1. TlBi2Se4 (space group R-3m): r²SCAN (remark: on (0001)) potential of zero charge (r2SCAN) 1.07 V, double-layer capacitance (r2SCAN) 12.7 μF/cm²